Computed values

compound	system	theory	remark	result
(111) surface of BaF$_{2}$	reaction Ba* + PMe3(g) → Ba(PMe3)* at a top Ba atom (originally bonded to 7 F), periodic surface cell, 1.48 nm² in area	ωB97M-V//r²SCAN+rVV10	not checked against measurements	reaction energy of the ligand's uptake -0.59 eV
Mo(cyclo[CCHCHCHCH])* → Mo* + cyclo[CCHCHCHCH]* on Si-terminated Mo$_{5}$Si$_{3}$(110)	-	harmonic transition-state theory on optB88-vdW//rev-vdW-DF2	the same calculation in rev-vdW-DF2 missed its lab check on barriers; a much lower path may exist; DFT didn't follow the whole path	log10 of the forward rate constant in s⁻¹ (200 °C) -13.6; log10 of the forward rate constant in s⁻¹ (300 °C) -9.0; log10 of the forward rate constant in s⁻¹ (400 °C) -5.7; log10 of the backward rate constant in s⁻¹ (300 °C, per site at unit coverages) 4.6